Calculated properties

When orthorhombic PtBi2(001) surface (Pnnm) (t_film = 10.4 Å) is calculated with r2SCAN, the average nearest-neighbor distance is 2.702 Å, the film thickness measured between the outermost atomic centers is 8.409 Å and the separation of the closest pair of atoms is 2.643 Å. We ran PBEsol on a film, in (010) orientation, of LuYO4 (slab thickness of about 7 Å, indexed in the ordered cell, Lu atoms nearest the surface replaced with La) and found that its average nearest-neighbor distance is 1.949 Å, its height difference Δz between the highest and lowest atoms is 5.749 Å and its first-neighbor distance from a substitutional site to the film's host atoms is 2.269 Å. When orthorhombic SrAg2InGa(010) surface (Imm2) (t_film = 6.7 Å) is calculated with r2SCAN, the average nearest-neighbor distance is 2.776 Å, the film thickness measured between the outermost atomic centers is 4.985 Å and the separation of the closest pair of atoms is 2.553 Å. When monoclinic ordered Sn0.4Si0.2Ge0.4(010) surface (C2/m) (t_film = 3.8 Å) is calculated with r2SCAN, the average nearest-neighbor distance is 2.580 Å, the film thickness measured between the outermost atomic centers is 1.938 Å and the separation of the closest pair of atoms is 2.461 Å. We ran r2SCAN on the (10-10) surface of Ir2B3 (P63/mmc) (10.7 Å film) and found that its average nearest-neighbor distance is 2.066 Å, its film thickness measured between the outermost atomic centers is 8.714 Å and its separation of the closest pair of atoms is 1.885 Å. We ran r2SCAN on orthorhombic LaIrZn(001) surface (Pnma) (t_film = 12.3 Å) and found that its average nearest-neighbor distance is 2.681 Å, its film thickness measured between the outermost atomic centers is 11.27 Å and its separation of the closest pair of atoms is 2.583 Å. We ran PBEsol on hexagonal Nb4CuGaC2(11-20) surface (P-6m2) (t_film = 6.2 Å) and found that its average nearest-neighbor distance is 2.188 Å, its film thickness measured between the outermost atomic centers is 4.585 Å and its separation of the closest pair of atoms is 2.018 Å. We ran r2SCAN on tetragonal Y4Ga2N(001) surface (I4/mmm) (t_film = 14.8 Å) and found that its average nearest-neighbor distance is 2.576 Å, its film thickness measured between the outermost atomic centers is 12.37 Å and its separation of the closest pair of atoms is 2.321 Å. We ran r2SCAN on trigonal ordered Zr0.5Ti0.5NbN2(11-20) surface (P3m1) (t_film = 6.0 Å) and found that its average nearest-neighbor distance is 2.056 Å, its film thickness measured between the outermost atomic centers is 4.678 Å and its separation of the closest pair of atoms is 1.942 Å. When orthorhombic SrMgGe(001) surface (Pnma) (t_film = 16.9 Å) is calculated with HSE06, the average nearest-neighbor distance is 2.902 Å, the film thickness measured between the outermost atomic centers is 16.18 Å and the separation of the closest pair of atoms is 2.684 Å. When orthorhombic ScAgTe2O8(010) surface (Cmmm) (t_film = 7.1 Å) is calculated with r2SCAN, the average nearest-neighbor distance is 1.973 Å, the film thickness measured between the outermost atomic centers is 6.370 Å and the separation of the closest pair of atoms is 1.889 Å. We ran PBEsol on tetragonal HoAu2Si2(100) surface (I4/mmm) (t_film = 4.2 Å) and found that its average nearest-neighbor distance is 2.591 Å, its film thickness measured between the outermost atomic centers is 2.179 Å and its separation of the closest pair of atoms is 2.475 Å. When the (10-10) surface of YHfCoAs2 (P63mc) (10.4 Å film) is calculated with r2SCAN, the average nearest-neighbor distance is 2.531 Å, the film thickness measured between the outermost atomic centers is 9.031 Å and the separation of the closest pair of atoms is 2.312 Å. We ran r2SCAN on monoclinic Sc6GeS5(010) surface (C2/m) (t_film = 16.5 Å) and found that its average nearest-neighbor distance is 2.588 Å, its film thickness measured between the outermost atomic centers is 15.00 Å and its separation of the closest pair of atoms is 2.475 Å. We ran PBEsol on the (110) surface of MnFe4Ni5 (P4/m) (7.8 Å film) and found that its average nearest-neighbor distance is 2.400 Å, its film thickness measured between the outermost atomic centers is 6.883 Å and its separation of the closest pair of atoms is 2.336 Å. We ran PBEsol on trigonal SrSn2Se3(10-10) surface (P-3m1) (t_film = 14.8 Å) and found that its average nearest-neighbor distance is 2.834 Å, its film thickness measured between the outermost atomic centers is 13.53 Å and its separation of the closest pair of atoms is 2.606 Å. We ran r2SCAN on hexagonal BaAg2Al(10-10) surface (P63/mmc) (t_film = 7.9 Å) and found that its average nearest-neighbor distance is 2.857 Å, its film thickness measured between the outermost atomic centers is 6.371 Å and its separation of the closest pair of atoms is 2.675 Å. We ran r2SCAN on the (11-20) surface of BaSc2S3 (P-3m1) (7.6 Å film) and found that its average nearest-neighbor distance is 2.621 Å, its film thickness measured between the outermost atomic centers is 6.421 Å and its separation of the closest pair of atoms is 2.471 Å. When monoclinic HgSn3SbAs(010) surface (P21/m) (t_film = 8.2 Å) is calculated with r2SCAN, the average nearest-neighbor distance is 2.840 Å, the film thickness measured between the outermost atomic centers is 6.566 Å and the separation of the closest pair of atoms is 2.679 Å. We ran rVV10 on a sheet of YCuMnTe3 (Cmcm) (2 layers) and found that its average nearest-neighbor distance is 2.746 Å, its height difference Δz between the highest and lowest atoms is 11.64 Å and its average layer-to-layer distance is 7.277 Å. When orthorhombic Ga2AlN3(110) surface (C2221) (t_film = 4.2 Å) is calculated with r2SCAN, the average nearest-neighbor distance is 1.810 Å, the film thickness measured between the outermost atomic centers is 3.696 Å and the separation of the closest pair of atoms is 1.787 Å. We ran HSE06 on the (100) surface of AlTiTaO6 (P42nm) (9.2 Å film) and found that its average nearest-neighbor distance is 1.850 Å, its film thickness measured between the outermost atomic centers is 8.916 Å and its separation of the closest pair of atoms is 1.735 Å. We ran r2SCAN on the (110) surface of Ga2AsBi (I-42d) (10.6 Å film) and found that its average nearest-neighbor distance is 2.520 Å, its film thickness measured between the outermost atomic centers is 9.142 Å and its separation of the closest pair of atoms is 2.417 Å. When orthorhombic ordered Mg0.75Zn0.25Ga(100) surface (Immm) (t_film = 4.5 Å) is calculated with r2SCAN, the average nearest-neighbor distance is 2.648 Å, the film thickness measured between the outermost atomic centers is 3.064 Å and the separation of the closest pair of atoms is 2.548 Å. When tetragonal BaBe2N2(101) surface (I4/mcm) (t_film = 4.7 Å) is calculated with HSE06, the average nearest-neighbor distance is 1.705 Å, the film thickness measured between the outermost atomic centers is 3.157 Å and the separation of the closest pair of atoms is 1.480 Å. We ran r2SCAN on monoclinic YC(010) surface (C2/m) (t_film = 3.5 Å) and found that its average nearest-neighbor distance is 1.837 Å, its film thickness measured between the outermost atomic centers is 2.651 Å and its separation of the closest pair of atoms is 1.401 Å. When tetragonal Mg5PdCu4(110) surface (P4/mmm) (t_film = 4.4 Å) is calculated with r2SCAN, the average nearest-neighbor distance is 2.598 Å, the film thickness measured between the outermost atomic centers is 3.223 Å and the separation of the closest pair of atoms is 2.566 Å. We ran PBEsol on orthorhombic Nb5Fe(100) surface (Cmmm) (t_film = 4.5 Å) and found that its average nearest-neighbor distance is 2.558 Å, its film thickness measured between the outermost atomic centers is 2.709 Å and its separation of the closest pair of atoms is 2.336 Å. We ran r2SCAN on tetragonal Y2Sb(101) surface (P4/nmm) (t_film = 11.7 Å) and found that its average nearest-neighbor distance is 3.108 Å, its film thickness measured between the outermost atomic centers is 10.30 Å and its separation of the closest pair of atoms is 2.957 Å. When trigonal EuCd2Sb2(0001) surface (P-3m1) (t_film = 22.3 Å) is calculated with PBEsol, the average nearest-neighbor distance is 2.906 Å, the film thickness measured between the outermost atomic centers is 19.62 Å and the separation of the closest pair of atoms is 2.748 Å. We ran r2SCAN+D3(BJ) on a 2D form of monoclinic Hf2TaS4Se2 (C2/m) (4-layer-thick film) and found that its average nearest-neighbor distance is 2.526 Å, its height difference Δz between the highest and lowest atoms is 21.46 Å and its average layer-to-layer distance is 6.064 Å. When trigonal MnNiSe2(10-10) surface (P-3m1) (t_film = 9.4 Å) is calculated with r2SCAN, the average nearest-neighbor distance is 2.549 Å, the film thickness measured between the outermost atomic centers is 8.841 Å and the separation of the closest pair of atoms is 2.495 Å.